Simulation summary

compound & space group & method & volume [Å³ per atom] \\
\hline
FePtMnNi$_{5}$ intermetallic & P4/mmm & HSE & 12.2 \\